Within r2SCAN, a (001)-oriented ReTi$_2$ surface in I4/mmm is found to have a surface energy σ of 1.64 J m⁻².
Pd4Hg2SbTe2 in P63/mmc was studied in r2SCAN, where its formation energy from the elements equals -0.26 eV atom⁻¹.
a (0001)-oriented Nd$_2$La$_4$O$_9$ surface in P-3m1 (against: Si) was studied in r2SCAN (remark: about 0.4 eV less on a face of like energy; 4f levels left out), where its ionization energy (IE) calculated with a semilocal XC functional equals 5.70 eV and its semi-local DFT electron affinity (EA) equals 1.47 eV.
a (11-1)-oriented Ni$_8$La$_{15}$SrO$_{32}$ surface in P1 (on: anion) was studied in r²SCAN+U, where its anion-site hydrogen adsorption energy ΔE$_{ads}$ equals -2.23 eV.
Within r2SCAN, perovskite HfSrS$_3$ in Pnma is found to have a shear modulus of 43 GPa and an elastic modulus of 110 GPa.
RuPdAs6 in Pn-3 was studied in r²SCAN+rVV10, where its D$_{calc}$ equals 7.05 g/cm3, its signed distance to the hull of all other phases (positive above) equals -24 meV/atom, its crystal binding energy relative to isolated atoms equals 4.02 eV atom⁻¹ and its electronic density of states at the Fermi level N(E$_F$) equals 0.02 per eV per atom.
ZnEu$_2$Ca in P4/mmm was studied in r2SCAN, where its incompressibility equals 22 GPa.
CsYMgTe3 in Cmcm was studied in r²SCAN+rVV10, where its mean atomic volume equals 37.1 Å³ per atom.
Within r2SCAN, Ta$_2$La$_3$LiO$_8$F$_4$ in I4$_1$/a is found to have a formation energy from the elements of -3.67 eV atom⁻¹.
a (01-1)-oriented Al$_4$Tb$_3$PrCa$_4$Te$_{16}$ surface in P1 was studied in r²SCAN+rVV10, where its surface energy σ equals 0.55 J m⁻².
Co$_2$KP$_2$ in I4/mmm was studied in r2SCAN, where its D$_{calc}$ equals 4.15 g/cm3, its signed distance to the hull of all other phases (positive above) equals -84 meV/atom, its crystal binding energy relative to isolated atoms equals 4.00 eV atom⁻¹ and its electronic density of states at the Fermi level N(E$_F$) equals 0.34 per eV per atom.
TaO in Pm-3m was studied in r2SCAN, where its shear modulus equals 180 GPa and its elastic modulus equals 446 GPa.